r2SCAN+rVV10 predicts that monoclinic aluminum tantalum telluride (AlTa2Te4) (P2_1/c) has an elastic constant (C44) of 11.4 GPa, an elastic constant (C55) of 7.8 GPa, an elastic constant (C66) of 66.1 GPa, an elastic constant (C15) of -1.9 GPa, an elastic constant (C25) of 2.9 GPa and an elastic constant (C35) of -0.5 GPa.